Simulation summary

| crystal | system | method | remark | adsorption energy (negative if bound) [eV] | adsorption energy (against half a free N2 molecule) [eV] |
|---|---|---|---|---|---|
| atomic N adsorbed on β-Si3N4(0001) with 6.0 F and 6.0 NH per nm² | coverage 0.67 per nm² | ωB97M-V//r2SCAN+rVV10 | not checked against measurements; a bond of the surface opens | -1.23 | 3.78 |